DFT results

rhombohedral Rb2MoWBr12 in R-3m
functional: BEEF-vdW
remark: doubtful: the cells may be in different spin or electronic states, so their differences needn't come from the stated change
E_mix (ref. RbWBr6 and RbMoBr6, both R-3m): -14.75 meV/atom